{"formula": "HgCd3S2Te2", "sg": "R3m", "case": "point defect Bi_{Te} (next to 1 Cd and 3 Hg), sublattice concentration 1/8", "xc": "SCAN+rVV10", "remark": "doubtful: the moment doesn't fit the electron count, so bands are partly filled on this k-mesh", "net μ_spin per cell [Bohr magnetons]": 0.635, "maximum local spin moment [Bohr magnetons]": 0.095}
{"formula": "TiPd2", "sg": "I4/mmm", "case": "(001) surface, 12.9 Å film", "xc": "LDA", "computed energy band gap [eV]": 0.00}
{"formula": "Sn2Ir2Mg", "case": "thin (10-10)-oriented layer, ~12 Å thick, indexed on the ordered crystal's axes, outermost Ir replaced by Co", "xc": "PBEsol", "workfunction [eV]": 4.44}
{"formula": "xenotime HoPO4(110) surface", "case": "slab thickness = 4.9 Å", "xc": "r2SCAN+SOC", "ionization potential [eV]": 7.71}
{"formula": "Pb2AlNaO6", "sg": "R3", "xc": "DSH", "computed energy band gap [eV]": 2.12}
{"formula": "SnPbMgSe3(11-20) surface", "sg": "P3m1", "case": "slab thickness = 4.1 Å", "xc": "PBEsol", "EA [eV]": 3.25}
{"formula": "PbGeTeO6", "sg": "P312", "xc": "SevenNet-0 (machine-learned potential)", "E_form [eV per atom]": -1.37}
{"formula": "Pd8SbTe2", "case": "thin (100)-oriented layer, ~7 Å thick, indexed on the ordered crystal's axes, outermost Te replaced by S", "xc": "MVS", "workfunction [eV]": 4.82}
{"formula": "Mo4Sc4B5C", "sg": "P1", "xc": "PET-OMAD-S (machine-learned potential)", "speed of sound (shear waves, polycrystal) [km s⁻¹]": 3.877, "Debye temperature derived from elastic moduli [K]": 535.0}
{"formula": "Al4PAsSb2", "sg": "P3m1", "xc": "PBEsol0", "computed largest energy gap near the Fermi level [eV]": 1.664, "computed HOMO-LUMO gap [eV]": 1.664}
{"formula": "BiSn2Au(11-20) surface", "sg": "R-3m", "case": "slab thickness = 4.2 Å", "xc": "rMS-RPBEl", "remark": "doubtful", "electronic density of states near the Fermi level (within about 0.2 eV) [states/eV per atom]": 0.436}
{"formula": "LaCN2F", "sg": "P21/m", "xc": "optPBE-vdW", "G_VRH [GPa]": 36.77, "Young's modulus (Voigt–Reuss–Hill average) [GPa]": 96.72, "VRH Poisson's ratio": 0.315, "polycrystalline P-wave velocity [km s⁻¹]": 5.330, "speed of sound (shear waves, polycrystal) [km s⁻¹]": 2.768, "Debye temperature derived from elastic moduli [K]": 385.4}
{"formula": "InMg2SbN4", "sg": "Pmn21", "case": "point defect Ge_{Sb}, sublattice concentration 1/4", "xc": "r2SCAN", "net μ_spin per cell [Bohr magnetons]": 1, "maximum local spin moment [Bohr magnetons]": 0.351}
{"formula": "Pt2MnSe6", "case": "point defect Va_{Se}^{×} (next to 1 Mn and 2 Pt) in a sheet, 27-atom supercell", "xc": "r2SCAN", "remark": "doubtful: the moment doesn't fit the electron count, so bands are partly filled on this k-mesh", "net μ_spin per cell [Bohr magnetons]": 9.5, "maximum local spin moment [Bohr magnetons]": 3.803}
{"formula": "ordered Zr2.5Ti0.5Sn", "sg": "Pm", "xc": "BEEF-vdW", "volume [Å³ per atom]": 21.9}
{"formula": "Co8Rh(100) surface", "sg": "I4/mmm", "case": "slab thickness = 3.7 Å", "xc": "HSE06", "electronic density of states near the Fermi level (within about 0.2 eV) [states/eV per atom]": 0.204, "spin polarisation near the Fermi level [%]": 5.16, "maximum local spin moment [Bohr magnetons]": 2.266}
{"formula": "ZnPbTe2", "case": "point defect Va_{Pb}^{×} in a sheet, 36-atom supercell", "xc": "r2SCAN+rVV10", "net μ_spin per cell [Bohr magnetons]": 1.993, "maximum local spin moment [Bohr magnetons]": 0.369}
{"formula": "AlPtCoMn", "sg": "F-43m", "case": "point defect Va_{Al}^{×}, 32-atom supercell", "xc": "PBEsol", "remark": "doubtful: two programs disagree under PBEsol", "spin polarisation near the Fermi level [%]": 46.85}
{"formula": "CuNi2Co7", "sg": "P3m1", "case": "point defect Pd_{Ni} (site 2 of 2), 25% Pd-doped", "xc": "HSE06", "electronic density of states near the Fermi level (within about 0.4 eV) [states/eV per atom]": 0.352, "spin polarisation near the Fermi level [%]": -38.62, "net μ_spin per cell [Bohr magnetons]": 29.88, "maximum local spin moment [Bohr magnetons]": 2.143}
{"formula": "RhCo2NiAl4", "sg": "R-3m", "case": "(10-10) surface, 3.5 Å film", "xc": "PBEsol", "electronic density of states near the Fermi level (within about 0.2 eV) [states/eV per atom]": 0.661, "spin polarisation near the Fermi level [%]": -8.37, "maximum local spin moment [Bohr magnetons]": 0.456}
{"formula": "PtAu3", "case": "(110) film, about 8 Å thick ({100} on the underlying cubic axes)", "xc": "MS-B86bl", "electronic density of states near the Fermi level (within about 0.2 eV) [states/eV per atom]": 0.457}
{"formula": "Sn3Cu10", "sg": "P63/m", "case": "point defect Al_{Sn}, sublattice concentration 1/6", "xc": "r2SCAN+rVV10+SOC", "remark": "doubtful", "electronic density of states near the Fermi level (within about 0.4 eV) [states/eV per atom]": 0.213}
{"formula": "VCsSe3(110) surface", "sg": "C2221", "case": "slab thickness = 6.5 Å", "xc": "LDA", "workfunction [eV]": 3.82}
{"formula": "NiRh7", "sg": "Fm-3m", "case": "point defect Cu_{Ni}, sublattice concentration 1/4", "xc": "PBEsol+DMFT", "largest paramagnetic-state d-shell local moment at long times [Bohr magnetons]": 0.388, "largest instantaneous d-shell magnetic moment [Bohr magnetons]": 1.321}